| crystal | space group | system | method | remark | result | experiment |
|---|---|---|---|---|---|---|
| Zn2CuAl2Te6 | P1 | - | GAM | - | average DOS within approximately ±0.4 eV of the Fermi level 0.374 states/eV per atom | - |
| B19 VPt | Pmma | - | rVV10 | - | average DOS within approximately ±0.4 eV of the Fermi level 1.029 states/eV per atom | - |
| Fe6Pd8CoNi | Cmmm | - | PBEsol | - | average DOS within approximately ±0.4 eV of the Fermi level 0.827 states/eV per atom; spin polarization near E_F -59.63 %; polycrystalline shear modulus in the Voigt-Reuss-Hill approximation 90.71 GPa; Young's modulus (Voigt–Reuss–Hill average) 236.2 GPa; highest spin moment of any atom 3.114 μ_B; E_mix (ref. Fe3Pd4Ni and Fe3Pd4Co, both I4/mmm) 1.374 meV per atom | - |
| Fe11Si5 | Pm-3m | substitutional copper on the iron site (CuFe) (next to 3 Fe and 5 Si), on 1 of 22 sublattice sites | PBEsol | - | average DOS within approximately ±0.4 eV of the Fermi level 0.737 states/eV per atom; spin polarization near E_F 23.31 %; M_tot per cell 26.44 μ_B; highest spin moment of any atom 2.604 μ_B | - |
| CsSnSb | C2/m | - | PBEsol | - | average DOS within approximately ±0.4 eV of the Fermi level 0.199 states/eV per atom | - |
| LaFeO3 | Pnma | H substituting for O (5-fold site), 1 in 24 | r2SCAN | doubtful: the cell isn't fully relaxed | average DOS within approximately ±0.4 eV of the Fermi level 0.265 states/eV per atom; spin polarization near E_F -46.16 %; M_tot per cell 38.13 μ_B; highest spin moment of any atom 3.972 μ_B | - |
| SrMg4La | F-43m | neutral interstitial oxygen (O_i), supercell of 24 atoms | r2SCAN | - | average DOS within approximately ±0.4 eV of the Fermi level 0.716 states/eV per atom | - |
| Mn2IrCo3Ga2 | P-4m2 | - | r2SCAN | - | average DOS within approximately ±0.4 eV of the Fermi level 0.737 states/eV per atom; spin polarization near E_F 7.19 %; highest spin moment of any atom 3.180 μ_B | - |
| Lu2Ir2O7 | Fd-3m | substitutional sulfur on the oxygen site (SO) (next to 4 Lu), on 1 of 28 sublattice sites | PBEsol | - | average DOS within approximately ±0.4 eV of the Fermi level 0.427 states/eV per atom | - |
| Rb2TcCl6 | Fm-3m | neutral technetium vacancy (VTc), supercell of 36 atoms | HSE06 | - | average DOS within approximately ±0.4 eV of the Fermi level 0.495 states/eV per atom | - |
| Zr3Al2O | P4132 | - | PBEsol | - | average DOS within approximately ±0.4 eV of the Fermi level 0.509 states/eV per atom | - |
| RaPtBiO6 | P312 | neutral Pt interstitial, 27-atom cell | LDA | - | average DOS within approximately ±0.4 eV of the Fermi level 0.605 states/eV per atom | - |
| L12 Fe3Ga | Pm-3m | - | PBEsol | - | average DOS within approximately ±0.4 eV of the Fermi level 0.691 states/eV per atom; spin polarization near E_F -12.24 %; highest spin moment of any atom 2.342 μ_B | Fe3Ga (Fm-3m): ordered moment 2.18 μB (for Fe, 298 K, site D) |
| VSiC2 | P3m1 | substitutional bismuth on the silicon site (Bi_Si) (site 2 of 3), on 1 of 12 sublattice sites | PBEsol | - | average DOS within approximately ±0.4 eV of the Fermi level 0.376 states/eV per atom | - |
| ZrMo2VS8 | Imm2 | - | BEEF-vdW | - | average DOS within approximately ±0.4 eV of the Fermi level 0.237 states/eV per atom; spin polarization near E_F 49.04 %; highest spin moment of any atom 0.914 μ_B | - |
| RhNi3Se8 | P-3m1 | - | rVV10 | - | average DOS within approximately ±0.4 eV of the Fermi level 0.468 states/eV per atom; polycrystalline shear modulus in the Voigt-Reuss-Hill approximation 24.81 GPa; Young's modulus (Voigt–Reuss–Hill average) 65.32 GPa; c11 139.8 GPa; c12 53.49 GPa; c13 32.57 GPa | - |
| Mn3B2 | P4/mbm | neutral boron vacancy (VB), supercell of 40 atoms | r2SCAN | - | average DOS within approximately ±0.4 eV of the Fermi level 0.575 states/eV per atom; spin polarization near E_F 40.98 %; highest spin moment of any atom 2.485 μ_B | - |
| Zr3NbO | R-3m | substitutional nitrogen on the oxygen site (NO), on 1 of 7 sublattice sites | GAM | - | average DOS within approximately ±0.4 eV of the Fermi level 0.752 states/eV per atom | - |
| NbRhNi4 | F-43m | substitutional tantalum on the niobium site (TaNb), on 1 of 4 sublattice sites | vdW-DF | - | average DOS within approximately ±0.4 eV of the Fermi level 1.176 states/eV per atom | - |
| Ag2GaS3 | Cc | - | r2SCAN | - | average DOS within approximately ±0.4 eV of the Fermi level 0.513 states/eV per atom | - |
| D03-ordered Fe3Al | - | substitutional molybdenum on the aluminum site (MoAl), on 1 of 8 sublattice sites | revTPSS | doubtful | average DOS within approximately ±0.4 eV of the Fermi level 0.912 states/eV per atom; spin polarization near E_F -38.61 %; M_tot per cell 49.81 μ_B; highest spin moment of any atom 2.507 μ_B | - |
| SrLaRu2Ge2 | P4mm | neutral ruthenium vacancy (VRu), supercell of 24 atoms | LDA | - | average DOS within approximately ±0.4 eV of the Fermi level 0.701 states/eV per atom | - |
| Mg4RhNi | P4/mmm | neutral rhodium vacancy (VRh), supercell of 24 atoms | HSE06 | - | average DOS within approximately ±0.4 eV of the Fermi level 0.365 states/eV per atom | - |
| Nb2Mo2S7Se | P3m1 | neutral sulfur vacancy (VS) (site 6 of 7), supercell of 36 atoms | r2SCAN | - | average DOS within approximately ±0.4 eV of the Fermi level 0.428 states/eV per atom | - |